[DFT (PBEsol)] ZnCdAt₄ (P222₁): lowest optical-branch frequency at the BZ center (negative for an imaginary mode) = 17.25 cm-1
[DFT (PBEsol)] CdZn₄STe₄ (I4̄), lattice parameters set to MgZn₄STe₄ values: lowest optical-branch frequency at the BZ center (negative for an imaginary mode) = 55.55 cm-1
[DFT (PBEsol)] ScAgCuIn (F4̄3m): lowest optical-branch frequency at the BZ center (negative for an imaginary mode) = 105.0 cm-1, electron-phonon coupling constant λ = 0.329, electron mean free path at 300 K = 8.329 nm
[hybrid DFT (HSE06)] MnP-type nickel monosilicide, under uniaxial strain of -1% in the [100] direction: lowest optical-branch frequency at the BZ center (negative for an imaginary mode) = 158.4 cm-1
[DFT (r2SCAN)] CsScS2 (P63/mmc): lowest optical-branch frequency at the BZ center (negative for an imaginary mode) = 48.87 cm-1, orientationally averaged electronic relative permittivity εr,∞ = 5.318, directionally averaged long-wavelength refractive index = 2.306, optical anisotropy Δn (ne − no) = -0.198
[DFT (PBEsol)] C15 NbCr2 (Fd-3m), -2.4% uniaxial strain along [110]: lowest optical-branch frequency at the BZ center (negative for an imaginary mode) = 193.7 cm-1
[DFT (r2SCAN)] Cd5Hg2S6Se (Imm2): lowest optical-branch frequency at the BZ center (negative for an imaginary mode) = 16.88 cm-1
[DFT (PBEsol)] ZrNi2Si2 (I4/mmm), -2.25% biaxial strain in the (110) plane: lowest optical-branch frequency at the BZ center (negative for an imaginary mode) = 161.6 cm-1
[PET-OMat-S+D3(BJ) (machine-learned potential)] selenium (C2/m): lowest optical-branch frequency at the BZ center (negative for an imaginary mode) = 26.19 cm-1
[MACE-MPA-0 (machine-learned potential)] Be2ZnCdTe4 (Pm): lowest optical-branch frequency at the BZ center (negative for an imaginary mode) = 39.53 cm-1
[DFT (r2SCAN)] Sc2RhAu (P4/mmm): lowest optical-branch frequency at the BZ center (negative for an imaginary mode) = 79.81 cm-1
[SevenNet-0 (machine-learned potential)] InAl₃P₂Sb₂ (Cm), shear strain of +2.25% between the [010] and [001] directions: lowest optical-branch frequency at the BZ center (negative for an imaginary mode) = 50.82 cm-1
[DFT (PBEsol)] Y₃Au₂Ga (P4/mmm): lowest optical-branch frequency at the BZ center (negative for an imaginary mode) = 47.85 cm-1
[DFT (r2SCAN)] Ag₂Sn₃ (P3̄m1), lattice parameters set to Ag₂In₃ values: lowest optical-branch frequency at the BZ center (negative for an imaginary mode) = 37.15 cm-1
[DFT (r2SCAN)] Ce₃GaN (Pm3̄m) (remark: doubtful): lowest optical-branch frequency at the BZ center (negative for an imaginary mode) = 86.04 cm-1
[PET-OMat-S (machine-learned potential)] Hf₂VMoGa₂ (P4̄m2): lowest optical-branch frequency at the BZ center (negative for an imaginary mode) = 85.42 cm-1
[DFT (r2SCAN)] Nb₂V₃Fe (R3̄m), (0001) plane strained biaxially by -1.5%: lowest optical-branch frequency at the BZ center (negative for an imaginary mode) = 154.6 cm-1
[DFT (r2SCAN)] Hf₂CoSn₃ (Cmmm): lowest optical-branch frequency at the BZ center (negative for an imaginary mode) = -76.24 cm-1
[PET-OMAD-S (machine-learned potential)] AgCu₅ (R32): lowest optical-branch frequency at the BZ center (negative for an imaginary mode) = 91.81 cm-1
[DFT (PBEsol)] BAlNAs (R3m): lowest optical-branch frequency at the BZ center (negative for an imaginary mode) = 19.19 cm-1
[DFT (r2SCAN)] Mg₃VO₄ (P2/c), (100)-plane biaxial strain: -3.6%, cell clamped out of plane: lowest optical-branch frequency at the BZ center (negative for an imaginary mode) = 208.3 cm-1
[hybrid DFT (HSE06)] Cs3Li3P2 (R-3m): lowest optical-branch frequency at the BZ center (negative for an imaginary mode) = 33.41 cm-1
[DFT (r2SCAN)] TaFePtPd (I4̄m2): lowest optical-branch frequency at the BZ center (negative for an imaginary mode) = 122.1 cm-1
[DFT (PBEsol)] Rb₂PbCd₂Se₄ (C2/m), uniaxially strained by +3% along [010], zero transverse strain: lowest optical-branch frequency at the BZ center (negative for an imaginary mode) = 34.45 cm-1, orientationally averaged electronic relative permittivity εr,∞ = 6.466, directionally averaged long-wavelength refractive index = 2.543